Relaxed structures from a DFT study of a Si vacancy near the interface of Al2O3 on 4H-SiC(0001)

They can include metastable forms and reference structures, such as a clean host or a free molecule. Learned potentials proposed many of the starting structures, and made any amorphous part.

A periodic cell (Al50C75H4O81Si74, charge -1, net moment 1 μB), relaxed in HSE06:
284
Lattice="11.0974 0 0 -0.4268 11.0892 0 0.2194 0.2714 24.2736" pbc="T T T"
C 8.17 0.79 0.127
C 10.319 3.076 0.229
C 7.306 3.738 0.217
C 4.275 4.431 0.179
C 6.481 6.649 0.224
C 0.433 8.199 0.21
C 8.678 8.905 0.245
C 5.58 9.62 0.179
C 0.05 0.085 0.289
C 5.166 1.508 0.316
C 3.424 7.507 0.268
C 2.579 10.473 0.266
C 2.207 2.33 0.373
C 1.286 5.228 0.371
C 9.458 5.97 0.427
Si 6.476 0.257 0.814
Si 8.598 2.515 0.804
Si 4.733 6.185 0.775
Si 6.895 8.394 0.788
Si 0.453 1.834 0.892
Si 5.598 3.26 0.852
Si 7.727 5.443 0.909
Si 1.701 7.007 0.877
Si 3.91 9.204 0.896
Si 0.867 9.892 0.889
Si 8.995 10.674 0.861
Si 3.482 1.065 0.988
Si 2.631 4.048 1.011
Si 9.91 7.691 0.996
Si 10.703 4.734 1.067
C 6.463 0.289 2.728
C 8.593 2.517 2.731
C 5.594 3.261 2.744
C 4.734 6.223 2.708
C 6.913 8.435 2.694
C 3.465 1.051 2.829
C 0.486 1.8 2.782
C 2.618 4.018 2.847
C 7.73 5.468 2.784
C 1.751 6.962 2.772
C 9.879 7.699 2.846
C 3.877 9.204 2.758
C 0.908 9.919 2.777
C 9.018 10.663 2.755
C 10.717 4.736 2.893
Si 5.185 7.951 3.333
Si 1.75 0.552 3.422
Si 9.864 1.299 3.399
Si 6.882 2.025 3.375
Si 3.908 2.785 3.44
Si 8.989 4.233 3.443
Si 6.009 4.993 3.401
Si 3.055 5.754 3.448
Si 8.154 7.196 3.407
Si 2.183 8.681 3.412
Si 10.294 9.434 3.421
Si 7.311 10.153 3.379
Si 4.335 10.901 3.416
Si 0.914 3.509 3.474
Si 0.066 6.473 3.472
C 6.12 4.884 5.235
C 5.227 8.155 5.176
C 1.752 0.547 5.309
C 9.865 1.295 5.297
C 6.876 2.008 5.28
C 3.895 2.766 5.319
C 0.91 3.491 5.345
C 9.013 4.24 5.325
C 2.925 5.699 5.276
C 0.05 6.473 5.344
C 8.157 7.204 5.298
C 2.179 8.682 5.303
C 10.294 9.433 5.307
C 7.319 10.158 5.279
C 4.314 10.907 5.301
Si 6.455 0.288 5.911
Si 3.462 1.047 5.925
Si 0.474 1.776 5.937
Si 8.571 2.518 5.924
Si 5.6 3.27 5.924
Si 2.634 4.022 5.942
Si 10.727 4.736 5.945
Si 7.711 5.485 5.929
Si 9.861 7.703 5.928
Si 6.888 8.43 5.923
Si 3.88 9.171 5.927
Si 0.905 9.909 5.931
Si 9.012 10.661 5.918
Si 1.783 6.951 5.952
C 6.443 0.286 7.8
C 3.461 1.039 7.811
C 0.478 1.769 7.822
C 8.569 2.514 7.816
C 5.61 3.258 7.811
C 2.613 3.992 7.829
C 10.72 4.733 7.83
C 7.739 5.483 7.809
C 1.752 6.95 7.836
C 9.861 7.705 7.808
C 6.871 8.43 7.807
C 3.885 9.17 7.818
C 0.907 9.901 7.817
C 9.005 10.655 7.805
C 4.742 6.212 7.973
Si 8.137 0.785 8.435
Si 5.176 1.534 8.421
Si 2.19 2.274 8.445
Si 10.282 2.999 8.431
Si 7.308 3.776 8.45
Si 4.326 4.492 8.428
Si 9.439 5.982 8.442
Si 6.452 6.699 8.441
Si 3.463 7.438 8.442
Si 8.573 8.927 8.437
Si 2.61 10.408 8.45
Si 10.721 11.128 8.431
Si 1.335 5.221 8.457
Si 0.472 8.172 8.45
Si 5.592 9.651 8.455
C 8.114 0.778 10.334
C 5.176 1.544 10.296
C 10.269 2.983 10.314
C 4.326 4.468 10.343
C 9.46 5.999 10.317
C 6.476 6.699 10.347
C 0.479 8.162 10.348
C 8.569 8.936 10.316
C 10.724 11.113 10.315
C 2.193 2.275 10.36
C 7.324 3.795 10.371
C 1.33 5.202 10.368
C 3.444 7.447 10.36
C 5.581 9.646 10.367
C 2.607 10.423 10.358
Si 0.47 1.758 10.894
Si 8.552 2.5 10.89
Si 5.622 3.261 10.914
Si 2.628 3.998 10.945
Si 10.691 4.723 10.936
Si 4.76 6.212 10.92
Si 0.904 9.88 10.947
Si 8.994 10.653 10.899
Si 6.398 0.286 10.975
Si 3.487 1.065 10.955
Si 7.79 5.54 11.033
Si 1.751 6.919 10.965
Si 9.855 7.722 10.955
Si 6.872 8.413 10.996
Si 3.87 9.16 10.955
H 0.485 1.709 12.371
H 4.725 6.186 12.416
O 10.582 4.655 12.52
O 9.074 10.736 12.536
O 6.171 0.338 12.608
O 3.635 1.164 12.637
O 8.438 2.438 12.558
O 5.626 3.189 12.592
O 2.78 4.016 12.632
O 1.829 6.872 12.635
O 9.746 7.902 12.612
O 6.916 8.283 12.598
O 3.74 9.26 12.613
O 0.883 9.689 12.596
O 8.018 5.698 12.669
Al 4.038 2.921 13.542
Al 8.12 7.426 13.548
Al 4.238 10.836 13.468
Al 9.355 4.109 13.647
Al 9.558 1.052 13.736
Al 6.91 2.366 13.746
Al 2.019 8.496 13.659
Al 10.158 9.445 13.675
Al 2.552 5.426 13.918
O 10.319 2.621 14.138
O 10.46 11.122 14.413
O 7.954 1.031 14.599
O 5.139 1.965 14.637
O 7.742 3.774 14.588
O 8.703 8.905 14.615
O 2.717 10.144 14.601
O 3.936 4.401 14.726
O 2.876 7.088 14.723
O 0.48 8.8 14.773
O 2.003 1.652 14.899
Al 1.072 11.026 14.87
O 1.269 4.544 14.957
O 9.772 5.22 15.05
Al 0.699 2.793 15.054
O 5.138 10.484 15.143
O 7.637 6.822 15.238
Al 7.969 5.141 15.715
Al 6.678 11.192 15.777
Al 0.146 5.484 15.973
Al 3.811 9.623 16.064
Al 4.734 1.376 16.238
Al 8.151 8.387 16.216
Al 4.435 4.39 16.413
Al 2.833 7.166 16.478
O 10.951 2.399 16.641
O 0.965 6.897 16.607
Al 0.369 8.625 16.596
O 0.571 10.669 16.627
O 6.218 4.376 16.764
O 4.521 8.013 16.826
O 2.303 8.885 16.85
O 6.393 1.387 16.894
O 7.362 10.02 16.891
O 3.463 11.125 17.03
O 4.04 2.772 17.133
O 9.702 8.462 17.155
O 8.886 5.075 17.316
O 3.245 5.537 17.263
Al 0.227 0.947 17.557
O 0.345 4.712 17.635
Al 6.84 2.952 17.697
O 7.285 7.454 17.711
Al 10.034 3.577 17.754
Al 1.912 10.442 17.858
O 8.523 2.639 18.09
Al 5.623 7.787 18.205
O 1.835 1.097 18.378
Al 1.877 5.168 18.416
Al 8.635 6.485 18.359
O 9.646 11.24 18.536
Al 3.269 2.108 18.575
O 0.58 9.063 18.627
Al 7.127 10.317 18.678
O 5.545 9.489 18.886
Al 9.899 9.07 18.983
O 10.622 2.633 19.243
O 2.368 3.552 19.202
Al 9.143 1.468 19.4
O 6.156 3.466 19.365
O 9.815 7.24 19.422
O 2.693 9.998 19.351
O 7.37 0.815 19.544
O 4.595 1.19 19.483
O 5.357 6.466 19.519
O 8.19 9.306 19.61
O 1.694 6.431 19.685
Al 4.305 10.469 19.676
O 8.127 5.518 19.763
Al 1.78 8.42 19.841
Al 6.471 5.123 19.95
Al 1.002 2.843 20.122
Al 5.906 2.06 20.463
O 3.379 8.129 20.606
Al 9.426 6.292 20.927
O 10.207 9.711 20.945
O 1.509 1.373 21.049
Al 4.424 6.895 21.073
O 9.609 1.163 21.202
O 0.676 4.182 21.202
Al 1.505 5.811 21.434
Al 8.522 9.193 21.412
O 4.511 10.322 21.438
Al 11.145 0.268 21.5
O 1.366 9.08 21.525
O 4.412 2.558 21.61
O 3.421 5.47 21.606
O 11.021 6.843 21.733
O 8.28 7.405 21.71
O 7.2 2.343 21.79
O 6.449 5.151 21.782
O 5.732 7.879 21.854
O 9.245 4.699 22.015
Al 3.025 9.33 22.046
O 7.269 10.362 21.967
Al 2.975 1.447 22.137
Al 8.255 0.946 22.389
Al 7.656 3.96 22.529
Al -0.002 8.518 22.545
Al 5.753 9.597 22.493
Al 3.934 4.067 22.633
Al 6.888 6.788 22.575
Al 10.838 4.225 22.752
O 2.75 10.963 23.036
O 0.381 0.352 23.149
O 3.53 8.044 23.126
O 9.37 9.146 23.12
O 2.603 2.818 23.189
O 1.228 5.269 23.229
H 5.36 1.768 23.497
H 9.734 6.289 23.614

A periodic cell (Al50C75H4O81Si74, charge -2, net moment 2 μB), relaxed in HSE06:
284
Lattice="11.0974 0 0 -0.4268 11.0892 0 0.2194 0.2714 24.2736" pbc="T T T"
C 8.166 0.786 0.129
C 10.315 3.072 0.229
C 7.303 3.734 0.216
C 4.272 4.425 0.172
C 6.479 6.644 0.22
C 0.427 8.196 0.207
C 8.674 8.901 0.247
C 5.576 9.615 0.179
C 0.045 0.081 0.29
C 5.162 1.501 0.313
C 3.421 7.5 0.259
C 2.575 10.466 0.266
C 2.202 2.325 0.368
C 1.283 5.224 0.369
C 9.456 5.966 0.425
Si 6.471 0.251 0.82
Si 8.595 2.512 0.809
Si 4.73 6.179 0.776
Si 6.889 8.388 0.796
Si 0.449 1.83 0.897
Si 5.593 3.254 0.85
Si 7.726 5.44 0.91
Si 1.698 7.005 0.876
Si 3.906 9.195 0.898
Si 0.862 9.888 0.893
Si 8.991 10.668 0.867
Si 3.478 1.059 0.989
Si 2.627 4.04 1.009
Si 9.906 7.687 1.001
Si 10.702 4.731 1.071
C 6.458 0.282 2.73
C 8.589 2.513 2.732
C 5.59 3.253 2.738
C 4.723 6.212 2.696
C 6.903 8.427 2.699
C 3.462 1.044 2.827
C 0.48 1.795 2.783
C 2.615 4.006 2.834
C 7.728 5.463 2.78
C 1.743 6.965 2.757
C 9.873 7.695 2.847
C 3.871 9.196 2.756
C 0.902 9.916 2.777
C 9.011 10.657 2.758
C 10.714 4.733 2.893
Si 5.171 7.934 3.348
Si 1.745 0.548 3.425
Si 9.859 1.293 3.404
Si 6.877 2.019 3.377
Si 3.903 2.782 3.439
Si 8.987 4.231 3.448
Si 6.001 4.988 3.386
Si 8.148 7.192 3.414
Si 2.178 8.675 3.414
Si 10.289 9.429 3.426
Si 7.303 10.143 3.389
Si 4.33 10.891 3.421
Si 0.915 3.507 3.48
Si 3.032 5.746 3.46
Si 0.067 6.472 3.48
C 6.145 4.858 5.216
C 2.909 5.7 5.24
C 5.211 8.123 5.186
C 1.748 0.544 5.309
C 9.859 1.288 5.299
C 6.873 2.003 5.281
C 3.89 2.766 5.315
C 0.905 3.481 5.346
C 9.011 4.238 5.328
C 0.036 6.479 5.348
C 8.148 7.203 5.303
C 2.173 8.679 5.301
C 10.289 9.431 5.31
C 7.312 10.147 5.286
C 4.309 10.9 5.304
Si 6.449 0.281 5.916
Si 3.46 1.047 5.925
Si 0.471 1.775 5.938
Si 8.569 2.516 5.927
Si 5.592 3.261 5.929
Si 2.635 4.054 5.923
Si 10.73 4.737 5.945
Si 7.714 5.487 5.942
Si 1.798 6.928 5.933
Si 9.855 7.7 5.934
Si 6.865 8.415 5.936
Si 3.879 9.152 5.931
Si 0.905 9.903 5.931
Si 9.005 10.655 5.922
C 6.444 0.287 7.805
C 3.464 1.042 7.811
C 0.482 1.771 7.823
C 8.572 2.514 7.819
C 5.613 3.263 7.813
C 2.624 4.003 7.82
C 10.725 4.735 7.832
C 7.742 5.487 7.819
C 1.767 6.949 7.829
C 9.865 7.707 7.814
C 6.874 8.431 7.821
C 3.888 9.171 7.824
C 0.911 9.901 7.818
C 9.008 10.655 7.809
C 4.769 6.226 7.973
Si 8.138 0.785 8.434
Si 5.178 1.542 8.42
Si 2.2 2.288 8.436
Si 10.287 3.003 8.429
Si 7.309 3.781 8.449
Si 4.343 4.541 8.418
Si 1.349 5.227 8.449
Si 9.441 5.982 8.444
Si 3.503 7.413 8.436
Si 0.487 8.166 8.444
Si 8.572 8.925 8.441
Si 2.617 10.406 8.448
Si 10.726 11.129 8.43
Si 6.427 6.693 8.46
Si 5.593 9.647 8.46
C 8.117 0.778 10.337
C 5.181 1.544 10.299
C 10.273 2.986 10.314
C 4.33 4.459 10.348
C 9.47 6 10.323
C 0.485 8.165 10.348
C 8.576 8.938 10.324
C 10.728 11.116 10.315
C 2.196 2.279 10.356
C 7.329 3.797 10.375
C 1.34 5.205 10.367
C 6.504 6.702 10.377
C 3.441 7.458 10.37
C 5.586 9.644 10.38
C 2.61 10.428 10.362
Si 3.489 1.071 10.95
Si 0.475 1.761 10.889
Si 8.556 2.502 10.886
Si 5.623 3.266 10.911
Si 2.638 4.001 10.94
Si 10.706 4.726 10.934
Si 4.766 6.214 10.894
Si 0.908 9.883 10.942
Si 8.999 10.655 10.897
Si 6.401 0.287 10.976
Si 7.802 5.541 11.043
Si 1.761 6.923 10.964
Si 9.864 7.725 10.953
Si 6.881 8.41 11.011
Si 3.869 9.158 10.959
H 0.487 1.71 12.367
H 4.714 6.182 12.398
O 10.605 4.652 12.521
O 9.08 10.74 12.538
O 6.176 0.349 12.615
O 3.636 1.173 12.637
O 8.443 2.438 12.559
O 5.637 3.191 12.595
O 2.778 4.017 12.636
O 1.826 6.871 12.643
O 9.756 7.905 12.616
O 6.931 8.292 12.618
O 3.733 9.27 12.624
O 0.883 9.699 12.598
O 8.056 5.675 12.689
Al 4.048 2.935 13.531
Al 4.235 10.85 13.465
Al 9.349 4.131 13.629
Al 8.137 7.426 13.552
Al 2.031 8.505 13.647
Al 9.558 1.066 13.729
Al 6.913 2.366 13.739
Al 10.16 9.456 13.666
Al 2.555 5.437 13.902
O 10.312 2.636 14.14
O 10.451 11.131 14.42
O 7.956 1.035 14.603
O 5.134 1.972 14.639
O 7.742 3.773 14.595
O 8.718 8.904 14.622
O 2.719 10.154 14.61
O 3.938 4.411 14.725
O 2.881 7.098 14.725
O 0.488 8.819 14.774
O 1.992 1.645 14.914
Al 1.065 11.018 14.868
Al 0.696 2.797 15.048
O 1.275 4.547 14.96
O 9.773 5.231 15.048
O 7.639 6.826 15.244
O 5.134 10.498 15.153
Al 7.975 5.144 15.709
Al 6.679 11.199 15.779
Al 0.149 5.487 15.966
Al 3.806 9.629 16.066
Al 4.73 1.374 16.234
Al 8.152 8.391 16.216
Al 4.43 4.391 16.409
Al 2.831 7.17 16.477
O 10.945 2.405 16.642
O 0.962 6.903 16.603
Al 0.367 8.631 16.593
O 0.566 10.665 16.633
O 6.209 4.381 16.771
O 4.52 8.017 16.831
O 6.389 1.392 16.896
O 2.303 8.888 16.859
O 7.361 10.024 16.891
O 3.459 11.129 17.04
O 4.036 2.772 17.131
O 9.701 8.465 17.16
O 8.882 5.076 17.315
O 3.241 5.54 17.265
Al 0.222 0.948 17.549
O 0.342 4.718 17.635
Al 6.834 2.956 17.696
O 7.281 7.458 17.716
Al 10.03 3.581 17.752
Al 1.907 10.444 17.863
O 8.517 2.644 18.092
Al 5.618 7.788 18.21
O 1.827 1.101 18.378
Al 1.875 5.169 18.416
Al 8.629 6.484 18.358
O 9.641 11.249 18.533
Al 3.266 2.106 18.57
O 0.577 9.061 18.632
Al 7.126 10.319 18.679
O 5.543 9.492 18.888
Al 9.898 9.065 18.987
O 10.614 2.641 19.245
O 2.364 3.552 19.2
Al 9.138 1.473 19.399
O 6.15 3.467 19.367
O 9.812 7.235 19.421
O 2.683 10.009 19.361
O 7.368 0.816 19.542
O 4.592 1.19 19.482
O 5.352 6.468 19.524
O 8.188 9.306 19.61
O 1.69 6.431 19.687
Al 4.301 10.469 19.678
O 8.122 5.516 19.76
Al 1.778 8.418 19.842
Al 6.465 5.124 19.952
Al 0.998 2.842 20.12
Al 5.899 2.061 20.466
O 3.385 8.134 20.593
Al 9.422 6.288 20.927
O 10.204 9.713 20.941
O 1.503 1.371 21.045
Al 4.419 6.899 21.085
O 9.603 1.165 21.201
O 0.671 4.181 21.2
Al 1.498 5.808 21.437
Al 8.52 9.193 21.414
O 4.511 10.322 21.439
Al 11.137 0.269 21.501
O 1.364 9.066 21.525
O 4.406 2.554 21.608
O 3.416 5.468 21.603
O 11.014 6.841 21.731
O 8.277 7.403 21.704
O 7.196 2.342 21.789
O 6.448 5.152 21.782
O 5.734 7.881 21.852
O 9.242 4.696 22.011
Al 3.022 9.329 22.046
O 7.266 10.363 21.964
Al 2.968 1.442 22.137
Al 8.251 0.946 22.395
Al 7.652 3.959 22.533
Al 5.752 9.597 22.498
Al 3.925 4.063 22.634
Al 6.887 6.789 22.577
Al -0.006 8.513 22.551
Al 10.833 4.222 22.755
O 2.741 10.957 23.031
O 0.37 0.348 23.148
O 3.529 8.032 23.112
O 9.363 9.142 23.118
O 2.591 2.814 23.181
O 1.223 5.266 23.225
H 5.358 1.757 23.494
H 9.736 6.289 23.612

A periodic cell (Al50C75H4O81Si74, charge -3, net moment 1 μB), relaxed in HSE06:
284
Lattice="11.0974 0 0 -0.4268 11.0892 0 0.2194 0.2714 24.2736" pbc="T T T"
C 8.17 0.786 0.132
C 10.319 3.071 0.233
C 7.307 3.734 0.219
C 4.276 4.424 0.171
C 6.484 6.644 0.221
C 0.436 8.194 0.212
C 8.682 8.901 0.241
C 5.582 9.615 0.179
C 0.051 0.081 0.291
C 5.167 1.5 0.314
C 3.427 7.496 0.253
C 2.58 10.463 0.267
C 2.205 2.324 0.372
C 1.288 5.223 0.373
C 9.462 5.966 0.426
Si 6.474 0.249 0.829
Si 8.598 2.512 0.817
Si 4.734 6.18 0.79
Si 6.897 8.387 0.802
Si 0.454 1.829 0.905
Si 5.596 3.253 0.856
Si 7.73 5.442 0.916
Si 1.708 7.002 0.885
Si 3.912 9.19 0.904
Si 0.868 9.888 0.899
Si 8.996 10.668 0.872
Si 3.483 1.057 0.994
Si 2.633 4.039 1.017
Si 9.911 7.688 1.007
Si 10.708 4.733 1.078
C 6.461 0.28 2.733
C 8.592 2.514 2.736
C 5.594 3.255 2.74
C 4.727 6.22 2.692
C 6.916 8.426 2.69
C 3.871 9.195 2.75
C 3.467 1.044 2.829
C 0.484 1.797 2.786
C 2.62 4.005 2.836
C 7.733 5.465 2.78
C 1.75 6.964 2.76
C 9.882 7.696 2.848
C 0.905 9.917 2.778
C 9.014 10.658 2.759
C 10.719 4.734 2.897
Si 1.751 0.548 3.429
Si 9.863 1.293 3.409
Si 6.878 2.018 3.382
Si 3.905 2.783 3.444
Si 5.999 5.001 3.385
Si 8.15 7.198 3.416
Si 5.185 7.947 3.402
Si 2.189 8.674 3.417
Si 10.294 9.431 3.43
Si 7.304 10.137 3.402
Si 4.333 10.881 3.433
Si 0.922 3.509 3.488
Si 8.989 4.234 3.451
Si 3.043 5.746 3.476
Si 0.076 6.474 3.487
C 6.154 4.854 5.213
C 2.89 5.682 5.243
C 5.225 8.108 5.176
C 1.75 0.545 5.312
C 9.864 1.295 5.302
C 6.874 2.008 5.284
C 3.886 2.772 5.318
C 9.012 4.243 5.33
C 8.151 7.215 5.3
C 2.186 8.678 5.3
C 10.298 9.437 5.312
C 7.337 10.165 5.292
C 4.303 10.916 5.31
C 0.899 3.474 5.352
C 0.035 6.485 5.352
Si 6.452 0.277 5.909
Si 3.465 1.052 5.924
Si 0.471 1.773 5.938
Si 8.57 2.52 5.925
Si 5.589 3.265 5.929
Si 2.627 4.058 5.922
Si 10.733 4.741 5.943
Si 7.715 5.502 5.935
Si 1.807 6.924 5.927
Si 9.851 7.705 5.929
Si 6.823 8.421 5.898
Si 3.933 9.125 5.894
Si 0.92 9.898 5.927
Si 9.011 10.662 5.921
C 6.445 0.285 7.806
C 3.463 1.042 7.814
C 0.481 1.768 7.826
C 8.572 2.515 7.819
C 5.611 3.261 7.815
C 2.619 3.998 7.825
C 10.724 4.735 7.833
C 7.74 5.488 7.816
C 1.765 6.948 7.829
C 9.864 7.708 7.814
C 6.871 8.431 7.811
C 3.894 9.166 7.814
C 0.914 9.899 7.817
C 9.011 10.656 7.812
C 4.76 6.212 8.007
Si 8.138 0.783 8.429
Si 5.179 1.538 8.416
Si 2.198 2.285 8.435
Si 10.287 3.002 8.425
Si 7.307 3.783 8.443
Si 4.336 4.534 8.422
Si 1.35 5.227 8.446
Si 9.439 5.984 8.439
Si 6.42 6.696 8.449
Si 3.504 7.412 8.427
Si 0.487 8.164 8.438
Si 8.564 8.923 8.43
Si 2.626 10.399 8.436
Si 10.728 11.125 8.426
Si 5.593 9.64 8.45
C 8.117 0.778 10.337
C 5.181 1.54 10.299
C 10.273 2.985 10.314
C 9.47 5.999 10.323
C 0.484 8.165 10.349
C 8.573 8.937 10.321
C 10.727 11.113 10.316
C 2.193 2.275 10.36
C 7.328 3.796 10.374
C 4.326 4.446 10.355
C 1.34 5.204 10.369
C 6.506 6.701 10.376
C 3.436 7.46 10.371
C 5.586 9.643 10.383
C 2.611 10.427 10.36
Si 3.489 1.068 10.945
Si 0.473 1.758 10.886
Si 8.556 2.501 10.879
Si 5.622 3.262 10.908
Si 2.636 3.996 10.939
Si 10.707 4.726 10.931
Si 4.762 6.209 10.871
Si 9.862 7.725 10.946
Si 0.909 9.883 10.937
Si 8.999 10.651 10.89
Si 6.401 0.284 10.973
Si 7.8 5.54 11.038
Si 1.762 6.923 10.961
Si 6.88 8.407 11.009
Si 3.868 9.156 10.954
H 0.478 1.707 12.366
H 4.707 6.175 12.381
O 10.608 4.65 12.52
O 9.08 10.738 12.535
O 6.178 0.354 12.617
O 3.637 1.174 12.638
O 8.445 2.438 12.558
O 5.642 3.189 12.597
O 2.774 4.014 12.64
O 1.825 6.87 12.645
O 9.756 7.905 12.614
O 6.934 8.29 12.619
O 3.729 9.271 12.626
O 0.882 9.702 12.598
O 8.062 5.668 12.691
Al 4.052 2.938 13.523
Al 8.14 7.424 13.546
Al 4.234 10.853 13.459
Al 9.343 4.134 13.618
Al 2.038 8.509 13.637
Al 9.556 1.068 13.72
Al 6.914 2.362 13.731
Al 10.157 9.458 13.657
Al 2.557 5.44 13.893
O 10.308 2.638 14.141
O 10.444 11.132 14.422
O 7.957 1.035 14.602
O 5.129 1.972 14.64
O 7.74 3.771 14.597
O 8.721 8.901 14.623
O 2.72 10.156 14.612
O 3.94 4.413 14.724
O 2.885 7.1 14.726
O 0.491 8.829 14.774
O 1.982 1.636 14.92
Al 1.058 11.008 14.863
Al 0.693 2.796 15.043
O 1.277 4.545 14.96
O 9.774 5.23 15.046
O 7.641 6.826 15.243
O 5.135 10.497 15.154
Al 7.981 5.144 15.705
Al 6.677 11.201 15.778
Al 0.151 5.486 15.963
Al 3.806 9.63 16.064
Al 4.727 1.375 16.233
Al 8.152 8.39 16.215
Al 4.427 4.391 16.408
Al 2.829 7.17 16.475
O 10.943 2.41 16.642
O 0.959 6.905 16.597
Al 0.364 8.633 16.592
O 0.562 10.662 16.634
O 6.203 4.38 16.776
O 4.518 8.016 16.835
O 6.386 1.393 16.896
O 2.303 8.888 16.86
O 7.361 10.024 16.89
O 3.459 11.128 17.041
O 4.031 2.772 17.133
O 9.699 8.464 17.163
O 8.883 5.081 17.313
O 3.237 5.54 17.266
Al 0.22 0.95 17.543
O 0.342 4.722 17.635
Al 6.829 2.957 17.701
O 7.277 7.459 17.716
Al 10.029 3.584 17.753
Al 1.906 10.444 17.862
O 8.514 2.651 18.094
Al 5.615 7.788 18.217
O 1.824 1.101 18.373
Al 1.874 5.17 18.42
Al 8.627 6.488 18.359
O 9.635 11.256 18.525
Al 3.263 2.105 18.573
O 0.579 9.058 18.63
Al 7.127 10.319 18.678
O 5.541 9.495 18.886
Al 9.9 9.066 18.994
O 10.612 2.647 19.245
O 2.361 3.551 19.201
Al 9.136 1.476 19.4
O 6.146 3.47 19.372
O 9.813 7.234 19.422
O 2.68 10.016 19.364
O 7.37 0.816 19.536
O 4.592 1.191 19.482
O 5.349 6.473 19.533
O 8.186 9.302 19.607
O 1.69 6.432 19.689
Al 4.3 10.468 19.683
O 8.119 5.518 19.758
Al 1.778 8.42 19.846
Al 6.462 5.129 19.96
Al 0.994 2.845 20.125
Al 5.89 2.068 20.476
O 3.388 8.14 20.587
Al 9.422 6.287 20.93
O 10.203 9.727 20.917
O 1.501 1.373 21.042
Al 4.415 6.909 21.108
O 9.602 1.171 21.201
O 0.669 4.183 21.203
Al 1.5 5.807 21.444
Al 8.528 9.196 21.415
O 4.516 10.322 21.441
Al 11.134 0.272 21.503
O 1.362 9.061 21.528
O 4.4 2.555 21.608
O 3.414 5.467 21.603
O 11.015 6.84 21.731
O 8.28 7.406 21.703
O 7.194 2.344 21.788
O 6.452 5.155 21.784
O 5.742 7.888 21.852
O 9.242 4.697 22.01
O 7.273 10.367 21.961
Al 2.96 1.443 22.145
Al 3.022 9.331 22.052
Al 8.253 0.95 22.403
Al 7.652 3.961 22.541
Al 5.761 9.602 22.504
Al 3.923 4.064 22.643
Al 6.892 6.793 22.585
Al 0.007 8.5 22.571
Al 10.834 4.225 22.765
O 2.737 10.957 23.026
O 0.375 0.36 23.146
O 3.529 8.016 23.099
O 9.381 9.146 23.109
O 2.587 2.817 23.182
O 1.225 5.269 23.227
H 5.365 1.754 23.495
H 9.74 6.288 23.613
